We ran PBEsol on a phosphorus atom occupying an arsenic lattice site (PAs) in GaAs (electrically neutral) and found that its on-site force constant of P (in any direction) is 11.2 eV/Å².